DFT results

We ran r2SCAN on Ti2ON2 in P1 and found that its E_above_hull is 65 meV/atom, its atomisation energy per atom is 6.48 eV per atom and its mass density is 4.43 g/cm3. We ran r2SCAN on Sc5Pd2 in Ibam and found that its ħω_p (intraband, unscreened) is 1.90 eV, its minimum unscreened ħω_p over polarizations is 1.58 eV, its lowest plasmon excitation energy is 12.13 eV, its −ε1/ε2 at 633 nm is 0.20, its solar absorptance αs (opaque) is 48 % and its visible transmittance T_vis at a film thickness of 10 nm is 33 %.